[DFT (r2SCAN)] Al2RuO6 (P-421m): average volume per atom = 9.6 Å^3/atom